## hexagonal NbSi2 (P6222, hexagonal), nickel diffusion via vacancies, on Si's site, paired with a vacancy of Si, rich limits set by the pure elements or spontaneous vacancies, ignoring other compounds
r2SCAN results
remark: this method missed its lab check; diffusion in real samples may be far faster
Ea for diffusion, equilibrium cv, Nb-rich: 2.36 eV
Ea for diffusion, equilibrium cv, Si-rich: 3.16 eV

## non-crystalline InGaZnO4 carrying 6.9 OH per nm² of surface, O atom (in C6H15O3Ti; bonded to H and Ti; accepting an H bond from O) of the adsorbed product of the step O-Ti(OiPr)3* + H2O → O-Ti(OH)(OiPr)2* + iPrOH (earlier: Ti(OiPr)4 binds at O-H and loses OiPr as iPrOH), coverage 0.86 per nm²
HSE06 ΔSCF on r2SCAN+rVV10 geometries results
remark: its lab check passed, but had no case like this; one small patch, and a learned potential made the glass; the surface is metastable, as it has a lower form; the product may have lower forms
O 1s BE (vs. E_vac of the adsorbate-free surface, one-point calibration to experiment): 535.94 eV
O 1s binding energy shift relative to the substrate peak: 1.40 eV

## the gas-phase ligand exchange SnCl4 + SiF4 → SnCl3F + SiClF3
transition-state theory with Eckart tunneling on ωB97M-V//ωB97X-D3(BJ) results
remark: not checked against measurements
log10 of the ratio of reaction rate to collision rate at 100 °C in the high-pressure limit: -21.7
log10 of the ratio of reaction rate to collision rate at 200 °C in the high-pressure limit: -18.1
log10 of the ratio of reaction rate to collision rate at 300 °C in the high-pressure limit: -15.7
log10 of the ratio of reaction rate to collision rate at 400 °C in the high-pressure limit: -14.0

## α-Al2O3 (R-3c), C on Al's site next to Mg on Al's site, charge -1, C1 symmetry
PBEsol at r2SCAN's lattice results
average C–O bond length over 3 bonds to the defect C: 1.397 Å

## single-layer TaOF2 with the NbOI2-type structure, relaxed from a polar start
r2SCAN+rVV10 results
remark: it has no polar well; another form is lower than the polar one
unit-cell length along the metal–oxygen chain direction: 3.825 Å
lattice parameter along the halogen-bridged axis: 5.864 Å
metal dimerization Δ = d_long − d_short of the M–M distances across the halogen bridges: 0.530 Å

## wurtzite AlN (P63mc), Hf on Al's site next to a vacancy of N, net spin 2 μB at charge 0 and 1 μB at charge -1
HSE06 results
remark: such energies were too low in their lab check
vertical luminescence energy for conduction-band electron capture, initial defect charge 0: 0.64 eV
E_opt (vertical), electron photoionization to the conduction band from charge -1: 2.01 eV
classical (Franck-Condon) emission energy for radiative hole capture at charge -1: 3.58 eV
vertical absorption energy for exciting a valence band electron to the defect at charge 0: 4.95 eV

## gas-phase formation of PtH(CH3)(CO)2 and AlH2(CH3) from Pt(CH3)2(CO)2 and AlH3 via ligand exchange
transition-state theory with Eckart tunneling on ωB97M-V//ωB97X-D3(BJ) results
remark: not checked against measurements; a lower saddle may exist; overstated, as the saddle lies below the reactants
log10 of the ratio of reaction rate to collision rate at 100 °C in the high-pressure limit: -0.8
log10 of the ratio of reaction rate to collision rate at 200 °C in the high-pressure limit: -1.6
log10 of the ratio of reaction rate to collision rate at 300 °C in the high-pressure limit: -2.1
log10 of the ratio of reaction rate to collision rate at 400 °C in the high-pressure limit: -2.4

## amorphous indium gallium oxide (1:2 In:Ga) with one O replaced by F, at an O site originally bonded to Ga at 1.81 Å, Ga at 1.86 Å, In at 2.06 Å
HISS results
remark: a learned potential made the glass; not checked against measurements; one site in one model
Fermi level, counted upwards from the conduction band minimum, at which the ion takes two electrons and parts into a neutral O vacancy and a distant ion (charge +1): 0.04 eV

## single Hf adatom at an A step (with a square microfacet) of Ti(0001)
transition-state theory on RPBE with PBEsol's prefactor results
remark: the same calculation in r2SCAN+rVV10 missed its lab check on barriers
edge-diffusion jump rate per path along the base of the step at 25 °C: 29000 s⁻¹
edge-diffusion jump rate per path along the base of the step at 100 °C: 1.1e+06 s⁻¹
edge-diffusion jump rate per path along the base of the step at 250 °C: 6.6e+07 s⁻¹
edge-diffusion jump rate per path along the base of the step at 400 °C: 6.5e+08 s⁻¹

## excess hydrogen atom in a-TaC, in one cell, at the most stable site, with nearby atoms Ta 1.97, Ta 2.02, Ta 2.03 Å away, without zero-point energy
r2SCAN results
remark: not checked against measurements; a learned potential made the glass
absorption energy per atom at the most stable site relative to H2 gas: -0.37 eV

## the aqueous cleavage of the Si-O bond of SiF3-OAl(OH)3⁻ (a cluster model of a silicate of Al) by HF2⁻, 3 further explicit waters, etchant at 1 mol/L, associative path
r2SCAN-D4/SMD//B3LYP-D4 results
remark: this method missed its lab check; the change with temperature is unreliable; continuum solvation is poor at so high a charge; another path, with a much lower barrier, may be taken instead; the metal has fewer neighbors than in many solids, so may react far more easily than its film; the metal may hold too few waters; forms with a further bridge, which can be much lower, were left out
log10 of the per-bond transition state theory rate in s⁻¹ at 80 °C in 1 M etchant: 7.5

## the reaction H2O* → OH* + H* on Rh(111) precovered with 3.0 CH2CHCH2 per nm², 1.01 nm² cell
r2SCAN+rVV10//rev-vdW-DF2 results
remark: the same calculation in rev-vdW-DF2 missed its lab check on clean surfaces' barriers; the slab's lower magnetic state isn't used
Ea from the adsorbed reactant: 0.67 eV
reverse barrier referenced to the products adsorbed separately: 0.98 eV
transition-state level on the energy profile, with the gas-phase reactant as zero: 0.25 eV

## tetragonal rutile SnO2, titanium-on-tin substitution, net spin 1 μB at charge +1 and 0 μB at charge 0
DD-r2SCAN results
remark: such values missed their lab check
vertical luminescence energy for conduction-band electron capture, initial defect charge +1: 1.68 eV
vertical absorption energy for exciting a valence band electron to the defect at charge +1: 2.31 eV

## zincblende SiGe (F-43m, cubic), carbon–vacancy defect pair (C(Si)–Vac(Si)), an ordered alloy, charge -1, Cs symmetry, local vibrational mode: the 3rd highest of 3
r2SCAN results
remark: the ground state's spin is unsure; the cell may be too small
fraction of the mode's kinetic energy localized on the defect's C atom: 0.92
kinetic energy fraction of the mode localized on a Ge neighbor at 2.11 Å from the defect C: 0.03
displacement angle θ relative to ⟨111⟩ (defect C): 8 °

## gaseous In(CH2tBu)Cl2, name: dichloro(neopentyl)indium
binary-encounter-Bethe (BEB) theory on G0W0 levels//ωB97X-D3(BJ) results
remark: not checked against measurements
ionization rate constant Kiz for Maxwellian electrons at Te = 2 eV: 4.7e-16 m³/s
ionization rate constant Kiz for Maxwellian electrons at Te = 3 eV: 4.5e-15 m³/s
ionization rate constant Kiz for Maxwellian electrons at Te = 5 eV: 3.2e-14 m³/s
ionization rate constant Kiz for Maxwellian electrons at Te = 10 eV: 1.7e-13 m³/s

## Nb diffusion along the coincidence interface of Cu(111) with β-Si3N4(0001), matched at 9:1 surface cells, rotated by 0°, Si3N4 strained by -0.3% and -0.3%
PBEsol results
remark: the same calculation in r2SCAN missed its lab check; an idealized interface
activation enthalpy of diffusion in the [-101] direction, including any defect formation enthalpy: 1.82 eV
activation enthalpy of diffusion in the [1-21] direction, including any defect formation enthalpy: 1.82 eV